{"formula": "layered hexagonal phase of GaN with an yttrium cation fraction of 8.33%, constrained to stay flat", "case": "epitaxially strained to the (0001) plane of the wurtzite phase at -3% biaxial strain, single Ga44Y4N48 SQS", "xc": "GGA-PBEsol", "remark": "not checked against measurements", "ΔE vs. wurtzite film [meV per formula unit]": 582.0}
{"formula": "layered hexagonal phase of AlN with a boron cation fraction of 16.7%, constrained to stay flat", "case": "epitaxially strained to the (0001) plane of the wurtzite phase at 0% biaxial strain, single Al40B8N48 SQS", "xc": "GGA-PBEsol", "remark": "not checked against measurements", "ΔE vs. wurtzite film [meV per formula unit]": 351.7}
{"formula": "layered hexagonal phase of GaN with a boron cation fraction of 4.17%, constrained to stay flat", "case": "epitaxially strained to the (0001) plane of the wurtzite phase at -3% biaxial strain, single Ga46B2N48 SQS", "xc": "DFT-LDA", "remark": "not checked against measurements", "ΔE vs. wurtzite film [meV per formula unit]": 651.2}
{"formula": "layered hexagonal phase of GaN with a lutetium cation fraction of 16.7%, constrained to stay flat", "case": "epitaxially strained to the (0001) plane of the wurtzite phase at +2% biaxial strain, single Ga40Lu8N48 SQS", "xc": "GGA-PBEsol", "remark": "not checked against measurements", "ΔE vs. wurtzite film [meV per formula unit]": 338.2}
{"formula": "layered hexagonal phase of GaN with an yttrium cation fraction of 33.3%, constrained to stay flat", "case": "epitaxially strained to the (0001) plane of the wurtzite phase at +2% biaxial strain, single Ga32Y16N48 SQS", "xc": "GGA-PBEsol", "remark": "not checked against measurements", "ΔE vs. wurtzite film [meV per formula unit]": 232.5}
{"formula": "layered hexagonal phase of Al0.75Sc0.25N with a gallium cation fraction of 16.7%, constrained to stay flat", "case": "epitaxially strained to the (0001) plane of the wurtzite phase at -3% biaxial strain, single Al28Sc12Ga8N48 SQS", "xc": "r2SCAN+rVV10", "remark": "not checked against measurements", "ΔE vs. wurtzite film [meV per formula unit]": 572.1}
{"formula": "layered hexagonal (held flat) AlN with Sc on 8.33% of the cation sites", "case": "clamped to the wurtzite phase's (0001) plane at +3% biaxial strain, one quasi-random Al44Sc4N48 cell", "xc": "GGA-PBEsol", "remark": "not checked against measurements", "ΔE vs. wurtzite film [meV per formula unit]": 136.8}
{"formula": "layered hexagonal (held flat) AlN with Gd on 33.3% of the cation sites", "case": "clamped to the wurtzite phase's (0001) plane at -1% biaxial strain, one quasi-random Al32Gd16N48 cell", "xc": "DFT-LDA", "remark": "not checked against measurements", "ΔE vs. wurtzite film [meV per formula unit]": 411.5}
{"formula": "layered hexagonal phase of Al0.75Sc0.25N with a lanthanum cation fraction of 8.33%, constrained to stay flat", "case": "epitaxially strained to the (0001) plane of the wurtzite phase at +3% biaxial strain, single Al32Sc12La4N48 SQS", "xc": "HSE06 on r2SCAN+rVV10 geometries", "remark": "not checked against measurements", "ΔE vs. wurtzite film [meV per formula unit]": 173.9}
{"formula": "AlN:Ca,Si (8.33 and 8.33 cat%, respectively), layered hexagonal structure with the layers fixed flat", "case": "epitaxially strained to the (0001) plane of the wurtzite phase at 0% biaxial strain, single Al40Ca4Si4N48 SQS", "xc": "DFT-LDA", "remark": "not checked against measurements", "ΔE vs. wurtzite film [meV per formula unit]": 426.3}
{"formula": "layered hexagonal phase of AlN with a lanthanum cation fraction of 8.33%, constrained to stay flat", "case": "epitaxially strained to the (0001) plane of the wurtzite phase at +1% biaxial strain, single Al44La4N48 SQS", "xc": "DFT-LDA", "remark": "not checked against measurements", "ΔE vs. wurtzite film [meV per formula unit]": 354.0}
{"formula": "layered hexagonal phase of GaN with a scandium cation fraction of 25%, constrained to stay flat", "case": "epitaxially strained to the (0001) plane of the wurtzite phase at +1% biaxial strain, single Ga36Sc12N48 SQS", "xc": "HSE06 on r2SCAN+rVV10 geometries", "remark": "not checked against measurements", "ΔE vs. wurtzite film [meV per formula unit]": 340.4}